Simulation summary

Compound & Symmetry & Theory & Total spin magnetic moment with spin-orbit coupling [μB per formula unit] \\
\hline
MnAuAl & P4/mmm & r2SCAN & 3.63 \\
CaHf$_{3}$TiSe$_{8}$ & R$\bar{3}$m, No. 166 & r2SCAN+rVV10 & 0.22 \\